When LiSiBO₄ (Pc) is calculated with r2SCAN, for one domain at 0 K, the magnitude of d33 along [001] is 2.2 pC/N.